Calculated properties

## WMo₃N₄ (P3m1, No. 156), ordered, space group P3m1, 6% unlike pairs
LDA results
theoretical density: 11.30 g/cm3
average nearest-neighbor distance ⟨dNN⟩: 2.133 Å
a-axis lattice constant: 2.818 Å
cell length c: 22.55 Å